DFT results

Calculations on the (110) surface of AgMg (space group Pm3̄m) (9.1 Å film) with LDA yield an average nearest-neighbor distance ⟨dNN⟩ of 2.784 Å, a film thickness t from the outermost nuclear positions of 7.195 Å and a minimum nearest-neighbour distance of 2.750 Å.
With LDA, we obtain for the (010) surface of TiVCo2Si2 (space group P21/m) (3.6 Å film) an average nearest-neighbor distance ⟨dNN⟩ of 2.259 Å, a film thickness t from the outermost nuclear positions of 2.027 Å and a minimum nearest-neighbour distance of 2.186 Å.
With r²SCAN+D3(BJ), we obtain for a sheet of Bi2InSbTe6 (space group Cm) (2 layers) an average nearest-neighbor distance ⟨dNN⟩ of 2.998 Å, a geometric thickness (center to center of the outermost atoms) of 17.82 Å and an avg. interlayer spacing of 10.39 Å.
Calculations on the (001) surface of NbPS (space group Immm) (12.0 Å film) with PBE yield an average nearest-neighbor distance ⟨dNN⟩ of 2.464 Å, a film thickness t from the outermost nuclear positions of 10.76 Å and a minimum nearest-neighbour distance of 2.273 Å.
With PBEsol, we obtain for the (11-20) surface of Cd5S2SeTe2 (space group R3m) (8.7 Å film) an average nearest-neighbor distance ⟨dNN⟩ of 2.564 Å, a film thickness t from the outermost nuclear positions of 7.567 Å and a minimum nearest-neighbour distance of 2.467 Å.
With PBEsol, we obtain for the (100) surface of ZnLiKS₂ (space group I4̄m2) (3.9 Å film) an average nearest-neighbor distance ⟨dNN⟩ of 2.412 Å and a minimum nearest-neighbour distance of 2.225 Å.
Calculations on the (112̄0) surface of Ga₄InP₅ (space group R3m) (3.9 Å film) with PBEsol yield an average nearest-neighbor distance ⟨dNN⟩ of 2.309 Å, a film thickness t from the outermost nuclear positions of 2.755 Å and a minimum nearest-neighbour distance of 2.283 Å.
With PBEsol, we obtain for the (101̄0) surface of 2H-zinc selenide (13.8 Å film) an average nearest-neighbor distance ⟨dNN⟩ of 2.404 Å, a film thickness t from the outermost nuclear positions of 11.91 Å and a minimum nearest-neighbour distance of 2.325 Å.
With PBE, we obtain for the (101) surface of CuAu-type BiNa (8.5 Å film) an average nearest-neighbor distance ⟨dNN⟩ of 3.362 Å, a film thickness t from the outermost nuclear positions of 5.687 Å and a minimum nearest-neighbour distance of 3.311 Å.
With PBE, we obtain for a (100) thin film of MnNbGe₄ (about 8 Å thick ({001} on the underlying tetragonal axes), with Pb for the outermost Ge) an average nearest-neighbor distance ⟨dNN⟩ of 2.746 Å, a geometric thickness (center to center of the outermost atoms) of 8.384 Å and a shortest interatomic distance between a substituted site and the remainder of the film of 3.117 Å.
With PBEsol, we obtain for the (11-20) surface of BaSi2 (space group P6/mmm) (4.1 Å film) an average nearest-neighbor distance ⟨dNN⟩ of 2.679 Å, a film thickness t from the outermost nuclear positions of 2.430 Å and a minimum nearest-neighbour distance of 2.282 Å.
Calculations on a (111) thin film of gold (about 7 Å thick, with Ni for the outermost Au) with PBEsol yield an average nearest-neighbor distance ⟨dNN⟩ of 2.592 Å, a geometric thickness (center to center of the outermost atoms) of 3.971 Å and a shortest interatomic distance between a substituted site and the remainder of the film of 2.592 Å.